Simulation summary

Calculations on Ba2HfIrO6 [R-3m] with r2SCAN yield a calculated bandgap energy of 0.00 eV. Calculations on CsNiUSe₃ (cesium nickel uranium selenide) [Cmcm, #63] with HSE06 yield a calculated bandgap energy of 1.64 eV. With HSE06, we obtain for Sr₄N₂Cl₅ [Immm, #71] a calculated bandgap energy of 1.51 eV. With HSE06, we obtain for Sc2ZrF11 [Ibam] a calculated bandgap energy of 2.77 eV. With HSE06, we obtain for YScS [P3m1] a calculated bandgap energy of 0.00 eV. Calculations on C19H13Br2N3O2 [C2/c] with HSE06 yield a calculated bandgap energy of 3.50 eV. With HSE06, we obtain for LaAg₂BiS₄ (lanthanum silver bismuth sulfide) [P2/m, #10] a calculated bandgap energy of 1.29 eV. Calculations on CaAsP [C2, #5] with r2SCAN yield a calculated bandgap energy of 0.67 eV. With HSE06, we obtain for Ba2Mn2O5 [Pbam] a calculated bandgap energy of 2.95 eV. Calculations on La₃Mn₂N₆ (lanthanum manganese nitride) [I4/mmm, #139] with HSE06 yield a calculated bandgap energy of 0.00 eV. Calculations on LiCeIn₂Cl₆ (lithium cerium indium chloride) [C2/m, #12] with HSE06 yield a calculated bandgap energy of 3.93 eV. Calculations on Na₂CuAlF₇ (sodium copper aluminum fluoride) [Imma, #74] with r2SCAN yield a calculated bandgap energy of 0.99 eV. With HSE06, we obtain for SrCd(OH)₂Cl₂ [P3m1, #156] a calculated bandgap energy of 4.74 eV. With r2SCAN, we obtain for Sr₆TiIr₂O₁₂ (strontium titanium iridium oxide) [C2/m, #12] a calculated bandgap energy of 0.00 eV. With HSE06, we obtain for InCrF4 [C2/c] a calculated bandgap energy of 2.03 eV. Calculations on TlBaUBr₆ (thallium barium uranium bromide) [P-31c, #163] with HSE06 yield a calculated bandgap energy of 2.96 eV. With HSE06, we obtain for Ra2Eu(BO3)2 [C2/m] a calculated bandgap energy of 1.71 eV. Calculations on Cs2La2Te3S [P3m1] with HSE06 yield a calculated bandgap energy of 2.13 eV. Calculations on Al₂BiSb (aluminum bismuth antimonide) [I-42d, #122] with HSE06 yield a calculated bandgap energy of 1.27 eV. Calculations on La₃O₂F₅ [Pnma, #62] with HSE06 yield a calculated bandgap energy of 7.02 eV. With HSE06, we obtain for KLuMo₂O₈ (potassium lutetium molybdenum oxide) [Pbcn, #60] a calculated bandgap energy of 4.98 eV. With HSE06, we obtain for In₂SiF₆ [Fmmm, #69] a calculated bandgap energy of 3.02 eV. Calculations on Rb₃KAg₂H₆ (rubidium potassium silver hydride) [P-3m1, #164] with HSE06 yield a calculated bandgap energy of 3.21 eV. With HSE06, we obtain for C₁₉H₁₄F₂O₅ [P-1, #2] a calculated bandgap energy of 3.63 eV.